First-principles data

Calculations on V_O with added H near the a-SiO₂/a-InGaZnO₄ interface (model 2) (in the amorphous InGaZnO₄, 1.2 Å away from interface 1) with TASK (remark: one site in one model; shallow levels aren't counted; the passivant doesn't stay bonded at the defect; the defect moves or rebonds away from this site; its depth differs with its charge) yield a stable charge with the Fermi level at the VBM of amorphous InGaZnO4 of 3 e and a stable charge with the Fermi level at the CBM of amorphous InGaZnO4 of 1 e.